DFT results

* Fe2SSe in P4/nmm: rev-vdW-DF2 (remark: doubtful) formation enthalpy -0.45 eV atom⁻¹